Simulation summary

According to r2SCAN, BaMgAlSn2 (space group I-4m2) has a heat of formation of -0.45 eV atom⁻¹. At the r2SCAN level, Ti6BSe2 (space group P-62m) shows a reflectance at a wavelength of 450 nm of 48 %, a reflectance at a wavelength of 550 nm of 58 %, a reflectance at a wavelength of 633 nm of 58 % and a reflectance at a wavelength of 650 nm of 58 %. According to r2SCAN, Zn28In (space group I-43m) has a V/N of 14.9 Å3/atom. At the HSE06 + SOC level, AgIn2AsSe2 (space group I-4m2) shows a conduction-band effective mass along the lightest axis of 0.064 mₑ, a conduction-band effective mass along the heaviest axis of 0.078 mₑ, a density of states effective mass for electrons of 0.062 mₑ, a CB effective density of states at 300 K of 3.9e+17 cm⁻³, a hole effective mass mp* of 0.60 mₑ and a mh* in the lightest direction of 0.53 mₑ.